Simulation summary

## HfPd2Zn (space group P63/mmc)
GAM results
volume: 18 Å^3/atom